Task: estimate the r²SCAN result for trigonal Fe6CN (space group No. 149).
Answer: net magnetic moment 1.78 μB per atom

Task: estimate the r2SCAN+U result for rhombohedral VReF6 (space group No. 146).
Answer: theoretical band gap 1.33 eV

Task: estimate the HSE result for orthorhombic TlAgS (space group No. 62).
Answer: theoretical band gap 1.37 eV

Q: What does r2SCAN+rVV10 give for tetragonal Li2SCl6 (space group No. 136)?
A: The net magnetic moment is 0.00 μB per atom.

Task: estimate the r²SCAN result for cubic NaBaH3 (space group No. 221).
Answer: density 3.54 g/cm³, energy above competing phases 31 meV/atom and cohesive energy 2.49 eV/atom

Q: What does r²SCAN give for Sr2HgSn (space group Fm-3m)?
A: The net magnetic moment is 0.00 μB per atom.

Task: estimate the GGA-PBE result for La2MnAlO6 (space group I4/m).
Answer: volume 11.7 Å³ per atom

Task: estimate the r²SCAN result for GdPdAl (space group P-62m).
Answer: density 7.97 g/cm³, energy above competing phases 11 meV/atom, cohesive energy 4.76 eV/atom and states at Fermi level 0.55 per eV per atom

Q: What does GGA-PBE give for CsAuHg (space group Cmcm)?
A: The formation energy is -0.24 eV per atom.

Task: estimate the r²SCAN result for tetragonal Li2NiHfO4 (space group No. 119).
Answer: volume 9.4 Å³ per atom

Task: estimate the DD-RSH-CAM with spin-orbit coupling result for orthorhombic InAl4P5 (space group No. 33).
Answer: theoretical band gap 2.76 eV

Task: estimate the HSE result for trigonal MgCd2As2 (space group No. 164).
Answer: theoretical band gap 0.45 eV

Task: estimate the GGA-PBE result for YFeSi (space group P4/nmm).
Answer: density 5.40 g/cm³, energy above competing phases -35 meV/atom, cohesive energy 5.20 eV/atom and states at Fermi level 0.92 per eV per atom

Task: estimate the PBEsol+DMFT at 600 K with a fixed double counting result for cubic Nb6Mn16Si7 (space group No. 225) (double counting: fixed, kelvin: 600).
Answer: magnetic ions' share of the states at the poorer edge of the gap by DMFT, taken as 0 if there is no gap or a wide band sets it 0.0 %

Q: What does r2SCAN+U give for ramsdellite manganese dioxide (element: Li)?
A: The mean binding energy of Li in the voids is 3.27 eV per atom, the mean voltage on filling with Li is 3.27 V, the swelling on filling with Li is 14.6 %, the Li atoms taken up per formula unit is 0.5 and the energy above rivals once filled with Li is 35 meV per atom.

Q: What does GGA-PBE give for tetragonal La5Pt2As (space group No. 140)?
A: The volume is 28.3 Å³ per atom.

Task: estimate the r²SCAN result for rhombohedral Y2FeIr3 (space group No. 166).
Answer: volume 17.5 Å³ per atom

Task: estimate the r²SCAN result for rhombohedral Li6Ir2Ga3 (space group No. 166).
Answer: formation energy -0.41 eV per atom

Q: What does r²SCAN give for monoclinic LiVTe2 (space group No. 12)?
A: The volume is 23.5 Å³ per atom.

Q: What does r²SCAN give for rhombohedral Ti5SnC3S (space group No. 160)?
A: The density is 5.46 g/cm³, the energy above competing phases is 9 meV/atom, the cohesive energy is 6.35 eV/atom and the states at Fermi level is 0.33 per eV per atom.

Task: estimate the r²SCAN result for monoclinic NaCr5S8 (space group No. 10).
Answer: energy above competing phases 12 meV/atom

Task: estimate the PBEsol+DMFT at 600 K result for Cu2MgO4 (space group C2/m) (double counting: following, kelvin: 600).
Answer: magnetic ions' share of the states at the poorer edge of the gap by DMFT, taken as 0 if there is no gap or a wide band sets it 0.0 %

Task: estimate the r²SCAN result for Na3Mn2NiP3 (space group P4/nmm).
Answer: largest atomic moment 3.72 μB, magnetisation 0.00 T, size of the spin polarisation at Fermi level 0.0 % and lead of parallel spins over the best other order -543 meV per magnetic atom

Q: What does r²SCAN give for monoclinic BaV2O4 (space group No. 11)?
A: The formation energy is -2.77 eV per atom.